DFT results

Q: What does DFT-PBE give for hexagonal Sc<sub>4</sub>GaAl (P-6m2, No. 187)?
A: The maximum on-site magnetic moment is 0.11 μ_B, the magnetisation μ<sub>0M</sub> is 0.05 T, the absolute spin polarisation at the Fermi level is 20 % and the energy of the lowest non-ferromagnetic order relative to the ferromagnetic state is 1 meV per magnetic atom.

Task: estimate the DFT (r2SCAN) result for hexagonal LiSrP (P6<sub>3</sub>/mmc, No. 194).
Answer: formation energy -1.16 eV per atom

Q: What does DFT (r2SCAN) give for RbGe2 (P63/mmc)?
A: The formation energy is -0.12 eV per atom.

Q: What does r2SCAN linear response, Monte Carlo give for tetragonal PdF<sub>2</sub> (I4<sub>1</sub>/amd, No. 141)?
A: The AFM transition temperature T_N from linear-response J<sub>ij</sub> is 241 K.
Measurements on PdF2 (cubic (fluorite-type), Pa-3) find a Néel temperature of 190 K.